Calculated properties

CoNi2Pd [I-4m2] | PET-OMat-S (machine-learned potential) | elastic modulus C44: 106.8 GPa | Voigt-Reuss-Hill Poisson ratio ν_VRH: 0.298 | longitudinal acoustic velocity (polycrystalline average): 5.344 km/s | transverse wave speed cT in a polycrystalline solid: 2.869 km/s | ΘD (elastic): 416.4 K
O5Ta2 [Pmmn], (100) plane strained biaxially by -0.75% | GGA-PBE | longest center-to-vertex distance in the Ta coordination polyhedron: 2.207 Å | lattice strain perpendicular to the (100) planes: 0.598 %
Al2GaInP4 [Pm] | GFN1-xTB (tight binding) | volume per atom: 23 Å^3/atom
C2GeSi3 [Pmm2], (010) plane strained biaxially by +1.6% | GGA-PBEsol (remark: doubtful: the k-mesh, or the interpolation on it, may be too coarse) | strain energy per atom: 5.812 meV per atom | average of the two in-plane principal stresses (tension taken as positive): 4.212 GPa
TaSi4C5 [Imm2] | rSCAN (remark: doubtful: it includes the strain energy of another functional's geometry) | formation energy: -0.1 eV atom⁻¹
Cd3Zn3SSe5 [P3m1] | PET-OMAD-S (machine-learned potential) | formation energy: -0.6 eV atom⁻¹
MgCdZnTe3 [P3m1], +0.5% biaxial strain in the (0001) plane | GGA-PBE | calculated minimum vertical band gap: 0.964 eV
CoNi3PdPt3 [Pmm2] | PET-OMat-S (machine-learned potential) | min. optical phonon freq. at Γ (imag. as negative): 82.12 cm⁻¹